First-principles data

β-Hg2MoO4; r²SCAN+D3(BJ) (remark: doubtful); conduction-band effective mass: 1.04 m_0
Al5GaN6 (P4/mmm, #123); BLYP; conduction-band effective mass: 0.56 m_0
CsRbCd2F6 (Fm-3m), +2% uniaxial strain along [111], other dimensions held; PW91; conduction-band effective mass: 0.41 m_0
CaCdF4 (P4/mmm, #123), +1.6% biaxial strain in (100), no Poisson relaxation; MS2; conduction-band effective mass: 0.51 m_0
cotunnite-type CaH2 (Pnma, #62), -2.4% biaxial strain in (010), no Poisson relaxation; PBE+D3(BJ) (remark: doubtful: the result may have an error that comes from the set-up or the analysis); conduction-band effective mass: 0.73 m_0
Ga4AsP3 (P-43m, #215), -2.4% [110] uniaxial strain; DFT (PBE); conduction-band effective mass: 0.12 m_0
NaLiSO4 (P63, #173); DFT (PBE); conduction-band effective mass: 0.61 m_0
calcite-type SrCO3, +1.5% [1-100] uniaxial strain; DFT (r2SCAN); conduction-band effective mass: 0.68 m_0
InGaAl2Se6 (Cm, #8); DFT (LDA); conduction-band effective mass: 0.21 m_0
Zr3Si3N8 (P-6), on the lattice of Ge3Si3N8; optB88-vdW; conduction-band effective mass: 0.49 m_0
InGaO3 (Cm, #8), +2% [001] uniaxial strain; DFT (PBEsol); conduction-band effective mass: 0.18 m_0
HfZrN2Br2, free-standing 2D crystal, +3% in-plane uniaxial strain perpendicular to the shortest lattice vector; DFT (LDA); conduction-band effective mass: 0.62 m_0
ZrTiO4 (P21/m), at 3 GPa; DFT (r2SCAN) (remark: doubtful: the cell's symmetry or starting geometry may have kept it from a lower structure); conduction-band effective mass: 1.21 m_0
ZrSi5C4Ge2 (R3, #146); DFT (r2SCAN); conduction-band effective mass: 0.85 m_0
CuAlS2 (I-42d), on the lattice of CuAlSe2; DFT (PBE); conduction-band effective mass: 0.16 m_0; vs lab value: unstrained CuAlS2 (I-42d): electron mass = 0.12 m_e (single crystal, exciton reflectivity analysis)
moschelite (HgI) (I4/mmm), +1.5% uniaxial strain along [100]; rev-vdW-DF2; conduction-band effective mass: 0.18 m_0
KScTi2O6 (I-42m); DFT (PBEsol); conduction-band effective mass: 1.27 m_0
Sn3PtS7Se (R3m, #160); DFT (PBEsol) (remark: doubtful); conduction-band effective mass: 0.50 m_0
AlB5N6 (P-62m); DFT (r2SCAN) (remark: doubtful); conduction-band effective mass: 0.77 m_0
NaBiTe2 (Fdd2, #43); DFT (PBE); conduction-band effective mass: 0.21 m_0
PbZrO2Se (P4/mmm, #123), external pressure of 15 GPa; DFT (r2SCAN) (remark: doubtful: the cell may not be fully relaxed); conduction-band effective mass: 0.13 m_0
tetragonal WO3 (P4/nmm, #129), -3% (001) biaxial strain; DFT (r2SCAN) (remark: doubtful); conduction-band effective mass: 0.28 m_0; vs lab value: unstrained WO3 (P21/c): electron mass = 0.9 m_e (298 K, approximate value)
TiSi3O8 (P3m1); BLYP (remark: doubtful); conduction-band effective mass: 4.75 m_0
GeSe2 (I-42d, #122); DFT (PBE) (remark: doubtful); conduction-band effective mass: 0.83 m_0